First-principles data

HSE predicts that a neutral vanadium antisite on the Pd site (next to 8 Pd, 3 Pt and 1 V) in orthorhombic Pd₆Pt₂V [Fmmm] (supercell of 27 atoms) has a near-Fermi-level density of states (DOS, window half-width ≈ 0.4 eV) of 0.633 states/eV per atom. HSE predicts that the (010) surface of NaCNS [Pnma] (10.0 Å film) has a computed bandgap energy of 5.15 eV. rev-vdW-DF2 predicts that tetragonal AgAuHf [I4mm] has a near-Fermi-level density of states (DOS, window half-width ≈ 0.4 eV) of 0.485 states/eV per atom. r²SCAN predicts that monoclinic NiCo₃Se₂S₆ [C2/m] (remark: doubtful: it includes the strain energy of another functional's geometry) has an enthalpy of formation of -0.35 eV/atom. HISS predicts that neutral v_Mg (13-fold site) in hexagonal Ga₂CuMg₆ [P6̄2m] (supercell of 27 atoms) has a near-Fermi-level density of states (DOS, window half-width ≈ 0.4 eV) of 0.293 states/eV per atom. HISS predicts that the monoclinic Ca₆S₅(010) surface [C2/m] (slab thickness = 11.9 Å) (remark: doubtful: it includes the strain energy of another functional's geometry) has a γ_surf of 0.97 J/m^2. HSE predicts that InGa2As3 [P-4m2] has a computed max. energy gap near EF of 0.861 eV and a computed E_LUMO − E_HOMO of 0.861 eV. GGA-PBEsol gives neutral v_Ba in cubic RuBa₂H₆ [Fm3̄m] (relative to the pure elements, supercell of 36 atoms) an energy of formation of 5.77 eV. r²SCAN gives the (110) surface of Zr5Ru4Ni [P4/mmm] (6.8 Å film) an average distance from each atom to its closest neighbor of 2.727 Å, a slab thickness between the outermost nuclei of 4.694 Å and a shortest interatomic distance d_min of 2.612 Å. r²SCAN gives DyNi2Ge2 [I4/mmm] a near-Fermi-level density of states (DOS, window half-width ≈ 0.4 eV) of 0.872 states/eV per atom, a near-EF spin polarization of -30.73 % and a max. atomic spin moment ms of 4.686 μ_B. GGA-PBEsol predicts that P substituting for Ti in cubic TiS2 [Fd-3m] (1 in 16) has a substitution energy of 3.70 eV. BEEF-vdW predicts that In5N3P2 [Cm] has a near-Fermi-level density of states (DOS, window half-width ≈ 0.4 eV) of 0.089 states/eV per atom.